Simulation summary

Calculations on a Si atom (bonded to 1 Si at 2.33 Å and 3 Ge at 2.38 Å; 8.7 Å into the Si0.75Ge0.25 from the interface) in a stack of SiO₂ on strained Si₀.₇₅Ge₀.₂₅(110) lattice-matched in plane to Si with HSE06 (remark: one small model of the interface) yield an IAO-derived net atomic charge q(Si) in the ground state of 0.07 e.
Calculations on a free pair of neutral indium and iridium atoms (lowest electronic state found, the interaction energy over the bare nuclei's repulsion) with scalar-relativistic r2SCAN (remark: not checked against measurements; lacks spin-orbit coupling, which matters here) yield a screening function φ(1.8 Å) of 0.000207, a screening function φ(2 Å) of 9.15e-06, a screening function φ(2.2 Å) of -8.13e-05 and a screening function φ(2.4 Å) of -0.000126.
With PBE0-D3(BJ)/SMD//B3LYP-D4 with no outer waters, we obtain for the aqueous conversion of [Cu(CN)(H2O)4]⁺ (square pyramidal, doublet, ligand bound by 1 C) to [Cu(CN)(H2O)5]⁺ (octahedral, doublet, ligand bound by 1 C) (balanced by liquid water; ligand, in any protonation state: cyanide) (remark: not checked against measurements) a standard ΔG at 25 °C of 4.7 kJ/mol.
With ωB97M-V/SMD//B3LYP-D4, we obtain for TS3 (Si–N bond cleavage, Si nitride model cluster Si(OH)₃-NH₂, aqueous OH⁻ etchant) (3 further explicit waters, etchant at 1 mol/L, associative path; at this point: H transfer) a bond order (Wiberg) of the Si–N linkage to the departing fragment of 0.36, an intrinsic atomic orbital partial charge on the central silicon atom of 1.83 e and an IAO-derived partial atomic charge on the N being displaced of -0.76 e.
With HISS, we obtain for O vacancy in the vicinity of the a-In₃GaZn₂O₈/a-HfO₂ interface (0.7 Å into the amorphous In3GaZn2O8 from interface 2, at a site bonded to 1 Hf + 3 In, Fermi level at the VBM of amorphous In3GaZn2O8, against O2 molecules) (remark: one site in one model; not converged with the cell's size; a lower structure may be missing; not checked against measurements) an E_f (q = +2) of -2.27 eV.
Calculations on the reaction Sc(CH3NC(CH3)NCH2)* → Sc* + CH3NC(CH3)NCH2* on Al/Sc-terminated Al3Sc(111) precovered with 12.1 N per nm² (1.16 nm² cell) with rev-vdW-DF2 (remark: this method missed its lab check on clean surfaces' barriers; the layer has a lower arrangement that the search missed; the surface itself rearranges; counts from the reactant's rearranged layer; the top may be too high, as its layer is in a higher form than the reactant's; may include a further rebuilding of the surface; only an estimate, as no saddle converged; it binds differently on the clean surface; the clean surface's value is doubtful) yield a change in transition-state energy from the clean surface, with both energies relative to the gas of -2.26 eV.
With a mean-field microkinetic model on RPBE//rev-vdW-DF2 (worse than guessing on published processes), we obtain for thermal ALD of Al3Ti on Al-terminated Al3Ti(110) from Ti(CH3)2Cp2, then Al(C2H5)3 (doses: 10 Pa for 2 s then 100 Pa for 10 s, with 5 s purges) (remark: this model missed its lab check; the model has no sink for the precursor's carbon, so any that stays limits growth; saturation is unsure, as dense layers rebuild the surface; no growth of Al3Ti, with solid C favoured; that may be false, as this functional puts deposition too far uphill) a net areal density of Al atoms added per cycle at 300 °C of 0.00 atoms/nm² and a net areal density of Ti atoms added per cycle at 300 °C of 0.00 atoms/nm².
With r2SCAN, we obtain for an O atom (bonded to 2 In and 2 Zn; to 3 In and 1 Zn without the defect; 3.48 Å from the defect) at an O vacancy (charge 0; the missing O was bonded to 1 In, 1 Ga and 1 Zn; nearest metals In at 1.1 Å, Zn at 1.8 Å, Ga at 2.9 Å, Zn at 3.1 Å and Zn at 3.3 Å) in amorphous phase of In-Ga-Zn-O with 1:1:4 cation stoichiometry (remark: such values missed their lab check; a learned potential made the glass) a C_Q (e²qQ/h) of ¹⁷O of 1.67 MHz and an asymmetry parameter η of the electric field gradient tensor of 0.62.
Calculations on TiF3 adsorbed on Si-terminated C54-TiSi2(111) with RPBE//rev-vdW-DF2 (remark: the same calculation in rev-vdW-DF2 missed its lab check on binding energies) yield a ΔG_ads (harmonic approximation, 200 °C, 10 Pa) of 0.12 eV, a ΔG_ads (harmonic approximation, 300 °C, 10 Pa) of 0.37 eV and a ΔG_ads (harmonic approximation, 400 °C, 10 Pa) of 0.61 eV.
Calculations on the reaction CH3C(O)NCH2* → CH3C(O)NCH* + H* on Ni(111) with RPBE//rev-vdW-DF2 yield an activation energy from the adsorbed reactant of 0.80 eV and a saddle-point energy with respect to the gaseous reactant of -0.07 eV.
Calculations on H_i in amorphous InGaZnO₄ with a low mass density of 5.53 g/cm³ (Fermi level at the conduction band minimum, against ½H2) with DD-PBE0 (remark: a learned potential made the glass; not checked against measurements) yield a standard deviation of the formation energy over sites, charge state +1 of 0.26 eV and a standard deviation of E_form across sites for q = -1 (only the hydride included at q = -1) of 0.31 eV.
Calculations on the gas-phase reaction [InH2(SH)]2 → 2 InH2(SH) with a collision-limit estimate on PBE0-D3(BJ) (remark: not checked against measurements) yield an upper-limit estimate of log10(k_∞ / s⁻¹) at T = 200 °C of 3.3, an upper-limit estimate of log10(k_∞ / s⁻¹) at T = 300 °C of 6.0 and an upper-limit estimate of log10(k_∞ / s⁻¹) at T = 400 °C of 7.9.